Calculated properties

[r2SCAN on HSE06 geometries] monoclinic HfO2 [P21/c], Sn on Hf's site next to interstitial Li, charge 0, spin 1/2, about C1 symmetry, nucleus: O with 3 Hf at 2.11 to 2.24 Å and 1 Sn at 2.20 Å, 2.2 Å from the atom with the most spin (remark: this charge is never the stable one; in a test radical the isotropic part was over 25% off the all-electron value): isotropic hyperfine interaction with the oxygen-17 nucleus = -66.9 MHz, anisotropic ¹⁷O hyperfine coupling constant b (A∥ = a + 2b) = -7.52 MHz
[LAK on r2SCAN geometries] amorphous ternary oxide containing gallium and zinc in a mole ratio of 1 to 1, O atom (bonded to 1 Ga and 2 Zn; 2.50 Å from the defect) at interstitial H (charge +1; as a hydroxyl; nearest metals Ga at 2.4 Å, Zn at 2.6 Å, Ga at 3.2 Å, Zn at 3.4 Å and Zn at 3.6 Å) (remark: such values missed their lab check; a learned potential made the glass; includes a lasting rearrangement of the glass): NQCC C_Q for ¹⁷O = 3.71 MHz
[ωB97M-V/C-PCM//B3LYP-D4] cleavage of the Hf–O bond by H2O2 (O–O bond retained) in water for the Hf(OH)F2-OHf(OH)3 cluster model of HfO2, 1 M etchant, 3 extra explicit solvent waters, competing path to the lowest found, bond from metal to incoming group forms first (remark: this method missed its lab check; the metal has fewer neighbors than in many solids, so may react far more easily than its film; the metal may hold too few waters; ωB97M-V's barriers on metals are below measured ones; forms with a further bridge, which can be much lower, were left out): Gibbs energy of activation at 25 °C taken as the largest increase from the reactants or any preceding minimum = 91.3 kJ/mol
[HSE06 hybrid DFT] wurtzite aluminium nitride, magnesium-for-aluminum substitution neighboring an yttrium-for-aluminum substitution, charge +1, spin 1, about C1 symmetry, nucleus: Al with 4 N at 1.86 to 1.90 Å, 3.66 Å from the atom with the most spin: quadrupole coupling constant CQ(²⁷Al) = 4.87 MHz, nuclear quadrupole coupling asymmetry η = 0.87, ∫(ρ↑ − ρ↓) dV over the atom's Voronoi cell = -0.004 electrons, s-orbital spin population in the atom's PAW sphere = -0.003 electrons, p-projected spin magnetization within the atom's PAW sphere = -0.006 electrons, atomic d spin population ρd (PAW sphere) = 0.004 electrons
[r2SCAN+rVV10] Au_4 cluster on the clean NiAl(110) surface, most favorable stacked or standing-up configuration: minimum intra-cluster Au-Au bond length = 2.69 Å, shortest bond length to surface Ni = 2.51 Å, overall charge state of the cluster from Bader charge analysis = -2.18 e, Hirshfeld net spin population N↑ − N↓ of the cluster = 0.0 μB, binding energy of the cluster to the surface, relative to the free cluster in the same frozen geometry (positive if bound) = 8.93 eV
[r2SCAN on r2SCAN+rVV10 geometries] bare Cu2O (111) substrate, Cl atom (in Cl3Si; bonded to Si; one of 2 alike) of reacted SiCl4 (split into Cl3Si (on Cu and O) and Cl (on Cu)), adsorbed at an areal density of 0.81/nm² (remark: another termination may be more stable; the surface is metastable, as it has a lower form; includes a rearrangement of the slab; other products may be lower; less sure, as electrons probably drifted into a level that the hole pulls down): net Bader charge of the core-ionized chlorine atom, core-hole charge included = 0.01 e, core-hole-induced increase in the adsorbate's Bader electron count (overestimates CT) = 0.23
[transition-state theory on r2SCAN+rVV10] isolated Ga adatom on Au(100) (remark: this method missed its lab check on barriers): k_hop per path along the easiest direction (T = 25 °C) = 520 s⁻¹, k_hop per path along the easiest direction (T = 100 °C) = 51000 s⁻¹, k_hop per path along the easiest direction (T = 250 °C) = 9.6e+06 s⁻¹, k_hop per path along the easiest direction (T = 400 °C) = 1.7e+08 s⁻¹
[rev-vdW-DF2] a bilayer of BiTeBr (Te-Bi-Br from the bottom) on BiTeBr (Br-Bi-Te from the bottom) in AcB BcA stacking, sites lettered from the bottom, anions in capitals (remark: not checked against measurements; sensitive to the choice of valence shells): energy relative to AcB CaB stacking = 113.29 meV per unit cell, interlayer gap Δz between the interfacial atomic planes = 3.997 Å
[r2SCAN meta-GGA] SrF2 [Fm-3m], fluorite-type structure, in tension along [100], other stresses relaxed: E_strain at tensile strain ε = 1% = 0.5 meV per atom, E_strain at tensile strain ε = 2.5% = 3.1 meV per atom, E_strain at tensile strain ε = 5% = 12.4 meV per atom, E_strain at tensile strain ε = 7.5% = 27.7 meV per atom, E_strain at tensile strain ε = 10% = 48.9 meV per atom, E_strain at tensile strain ε = 12.5% = 75.9 meV per atom
[r2SCAN+rVV10] (110)-cut slab of alpha-PbO2-type GeO2 (Pbcn) with 8 cationic layers and vacuum on both sides, Miller indices referred to a 4.3 × 5.3 × 4.8 Å cell, clean surface (remark: this method missed its lab check): deviation of the cation interplanar spacing d_1,2 from its bulk value (planes indexed from the surface, averaged over the two film surfaces) = -0.7 %, deviation of the cation interplanar spacing d_2,3 from its bulk value (planes indexed from the surface, averaged over the two film surfaces) = -0.3 %, deviation of the cation interplanar spacing d_3,4 from its bulk value (planes indexed from the surface, averaged over the two film surfaces) = -0.1 %, deviation of the cation interplanar spacing d_4,5 from its bulk value (planes indexed from the surface, averaged over the two film surfaces) = 0.0 %
[ωB97M-V//ωB97X-D3(BJ)] gaseous B(NHtBu)2, name: bis(tert-butylamido)boron (remark: not checked against measurements): adiabatic ionisation potential (AIP) = 4.66 eV
[LAK on r2SCAN geometries] amorphous ternary oxide containing indium and zinc in a mole ratio of 2 to 1, In atom (bonded to 4 O and 1 H; to 5 O without the defect; 2.03 Å from the defect) at an O vacancy holding one H (charge +1; as H on metal; the missing O was bonded to 3 In and 1 Zn; nearest metals In at 2.1 Å, Zn at 2.4 Å, In at 2.6 Å, In at 2.7 Å and In at 3.0 Å) (remark: such values missed their lab check, which had only other elements; a learned potential made the glass; includes a lasting rearrangement of the glass): C_Q(¹¹⁵In) = -162 MHz